Calculated properties

crystal, space group, case, method, remark, result
amorphous InGaO_x (In/Ga = 1/1), -, "O atom (neighbours Ga at 1.83 Å (which has 4 O), Ga at 1.86 Å (5 O), Ga at 2.05 Å (5 O); H at 2.28 Å; 2.28 Å from the defect) at interstitial H (charge -1; as H on metal; nearest metals Ga at 1.5 Å, Ga at 1.7 Å, Ga at 2.9 Å, In at 3.0 Å and In at 3.3 Å)", DFT (r2SCAN), "not checked against measurements; a learned potential made the glass; usually not the lowest form at this charge; without the cell's charged background, about 0.2 eV higher per unit of positive charge; with the core hole its sign may differ", O 1s XPS binding energy shift (initial-state approximation) referenced to the mean of all O sites in the defect-free film -0.18 eV; initial-state O 1s core-level binding energy shift relative to the same atom in the defect-free structure -0.34 eV
SiO2 on polar 4H-SiC surfaces, -, Si atom (bonded to 3 C at 1.87 to 1.90 Å and 1 S at 2.27 Å; bonded to the added S; 0.8 Å into the 4H-SiC from the interface at the Si face (0001) of 4H-SiC) at a Si dangling bond (backed by three C) with added SH (charge 0; 0.8 Å into the amorphous SiO2 from the interface at the Si face (0001) of 4H-SiC) in a stack, r²SCAN ΔSCF on HSE06 geometries, atoms' shifts narrowly missed their lab check; one small model of the interface; the frozen core made Si's shifts 12% too large in test molecules, Si 2p BE shift vs. the same atom without the defect 0.94 eV
gas-phase dissociative electron attachment e⁻ + InCl3(NHMe2) → InCl2(NHMe2)⁻ + Cl, -, -, CCSD(T)//ωB97X-D3(BJ), not checked against measurements, thermodynamic energy threshold E_thr at 0 K 1.41 eV
"hydroxylated anatase TiO2(001), with 4.7 terminal OH per nm²", -, "C atom (in C11H19O2Ti; bonded to 3 C and Ti; one of 5 alike) of the adsorbed product of the step O-Ti(C5Me5)(OMe)2* + H2O → O-Ti(C5Me5)(OH)(OMe)* + MeOH (earlier: Ti(C5Me5)(OMe)3 binds at O-H and loses OMe as MeOH), coverage 0.78 per nm²", HSE06 ΔSCF on r²SCAN+rVV10 geometries, "its lab check passed, but had no case like this; the real surface's full reconstruction is left out; the product may have lower forms", "C 1s BE (vs. E_vac of the adsorbate-free surface, one-point calibration to experiment) 290.54 eV"
Si, -, "(Mn_i–Au_Si) defect complex, charge -1, spin 5/2, about C3v symmetry, nucleus: Si with 4 Si at 2.32 to 2.36 Å, 4.82 Å from the atom with the most spin, mean of 3 alike", PBEsol on HSE06 geometries, not a gapped ground state in this method; sensitive to the k-mesh, ∫(ρ↑ − ρ↓) dV over the atom's Voronoi cell 0.050 electrons
"amorphous mixed oxide of indium, gallium and zinc in the atomic proportions 1:4:1", -, "Ga atom (bonded to 4 O; 3.98 Å from the defect) at an O vacancy holding one H (charge +1; as H on metal; the missing O was bonded to 1 In and 2 Ga; nearest metals Ga at 1.8 Å, Ga at 1.9 Å, In at 2.4 Å, Ga at 3.2 Å and Ga at 3.5 Å)", DFT (r2SCAN), "not checked against measurements; a learned potential made the glass; without the cell's charged background, about 0.2 eV higher per unit of positive charge; with the core hole its sign may differ", Ga 1s XPS binding energy shift (initial-state approximation) referenced to the mean of all Ga sites in the defect-free film 0.01 eV; initial-state Ga 1s core-level binding energy shift relative to the same atom in the defect-free structure 0.02 eV
BAs, No. 216, "N_As substitutional defect at a 90° Shockley partial with As core, Burgers vector 1/6⟨112⟩, line along ⟨110⟩, glide plane (111), core structure: glide set, with the double-period reconstruction, one defect per 13.5 Å of line", DFT (r2SCAN), "this method missed its lab check in Si; includes the potential of a charged line, which depends on the cell", "defect–dislocation binding energy at EF = EV + 0.11 eV, positive for attraction 1.76 eV; defect–dislocation binding energy at EF = EV + 0.54 eV, positive for attraction 2.62 eV"
the reaction Al(C2H5)3* → Al(C2H5)2* + C2H5* on Al/Ir-terminated IrAl(110) precovered with 2.9 PF3 per nm², -, 1.02 nm² cell, optB88-vdW//rev-vdW-DF2, "the same calculation in rev-vdW-DF2 missed its lab check on clean surfaces' barriers; a bond is so stretched that an adsorbate may be little more than its pieces; an adsorbed state may be short-lived; it may split as it lands; the barrier may be far too high, as the path may not begin at the reactant's lowest pose; the saddle has no imaginary mode on a rigid slab", barrier height from the adsorbed reactant to the transition state 0.36 eV
interstitial O atom near the interface of an Al2O3 layer on Si(001), -, "interface 2, Al2O3 against the lower (001) face of Si, 1.9 Å into the Si, bonded to 2 Si when charged 0, to 2 Si when charged -2", hybrid DFT (HSE06), one site in one model; its rebonding leaves an atom further out short of a bond; its depth differs with its charge; this method missed its lab check, "A_iso(29Si) of the atom with the highest spin population, q = -1 -296.8 MHz"
GaN, -, "(Mn_Ga–Al_Ga) defect complex, charge -1, spin 5/2, about C1 symmetry, nucleus: Ga with 4 N at 1.91 to 1.96 Å, 3.18 Å from the atom with the most spin", DD-PBE0 on HSE06 geometries, -, e²qQ/h for ⁶⁹Ga -10.5 MHz; ∫(ρ↑ − ρ↓) dV over the atom's Voronoi cell 0.007 electrons
amorphous InZnO_x (In/Zn = 1/5), -, O atom (of those within 4 Å) whose 1s level changes most at an O vacancy (charge 0), r²SCAN with a full core hole, such values missed their lab check; a learned potential made the glass; some sites may ionize in a larger cell; some sites include a lasting rearrangement of the glass, "mean change in the oxygen K-edge X-ray absorption onset energy of the same atom on introducing the defect (24 sites) -0.24 eV; O K-edge XANES onset shift vs. the same atom without the defect (min of 24 sites) -0.98 eV; edge-onset shift ΔE in the O K-edge absorption spectrum versus the same atom in the defect-free host, highest of 24 sites 0.48 eV; SD (1σ) of the shift in O K-edge XANES onset energy over 24 sites 0.32 eV; avg. O K-edge XAS ΔE_onset (9 sites bonded to 1 In + 3 Zn, ref. same atom without defect) -0.25 eV; site-matched ΔE0 of the O K edge onset relative to the pristine host, averaged over 8 sites bonded to 4 Zn -0.13 eV"
aqueous cleavage of the Si-O bond of Si-OH at a bridgehead of the cage Si(OSiH2O)3SiH (a cluster model of SiO2) by H3PO4, -, "3 additional explicit H₂O, etchant at 1 mol L⁻¹, associative reaction path", PBE0-D3(BJ)/SMD//B3LYP-D4, this method missed its lab check, "ΔGRC relative to isolated reactants (T = 25 °C) 16.6 kJ/mol; free energy of the Si–O bond-forming transition state TS1 relative to the isolated reactants at 25 °C 62.0 kJ/mol; Gibbs free energy of the first intermediate (adduct) relative to the separated reactants at 25 °C 51.2 kJ/mol; Gibbs free energy of the second intermediate (adduct) relative to the separated reactants at 25 °C 60.3 kJ/mol; relative Gibbs energy of TS3 (Si-O scission, 25 °C, separated reactants = 0) 64.4 kJ/mol; relative Gibbs energy of the post-reaction complex (25 °C, separated reactants as zero) 12.1 kJ/mol"
"F-substituted α-Ga2O3 (R-3c) ([F] = 1.3×10²¹ cm⁻³, 2.08% of O sites)", -, "without spin-orbit coupling, periodic arrangement of neutral dopant atoms, undoped bulk r2SCAN cell dimensions", TASK on r²SCAN geometries, the same calculation in HSE06 missed its lab check, Fermi energy EF above the valence-band maximum (VBM) 5.704 eV; optical effective mass of the conduction electrons 0.448 m₀; bare plasma energy 2.00 eV
MoC, P-6m2, "dissolved Sn, rich limits set by the pure elements or spontaneous vacancies, ignoring other compounds", DFT (r2SCAN), not checked against measurements, "activation energy for interstitial diffusion at equilibrium under Mo-rich conditions, referenced to the most stable site 9.22 eV; activation energy for interstitial diffusion at equilibrium under C-rich conditions, referenced to the most stable site 9.64 eV"
an O vacancy near the interface of amorphous HfO2 on amorphous Al2O3, -, "0.1 Å into the amorphous Al2O3 from interface 1, at a site bonded to 1 Al + 2 Hf", hybrid DFT (HSE06), one site in one model; a nearby site is lower; a lower state of another sort isn't counted; this method missed its lab check, effective Hubbard correlation energy U of the defect at charge 0 0.96 eV
"thermal ALD of tungsten on W(110) with W(CH3)6 as the precursor, followed by NH3 and then H2", -, "doses: 10 Pa for 2 s then 100 Pa for 10 s then 100 Pa for 10 s, with 5 s purges", a mean-field microkinetic model on optB88-vdW//rev-vdW-DF2 (worse than guessing on published processes), "this model missed its lab check; the model has no sink for the precursor's carbon, so any that stays limits growth; saturation is unsure, as dense layers rebuild the surface; no growth of W, with solid C favoured; that may be false, as this functional puts deposition too far uphill", net areal density of W atoms added per cycle at 100 °C 0.00 atoms/nm²; net areal density of W atoms added per cycle at 200 °C 0.00 atoms/nm²; net areal density of W atoms added per cycle at 300 °C 0.016 atoms/nm²; net areal density of W atoms added per cycle at 400 °C 0.072 atoms/nm²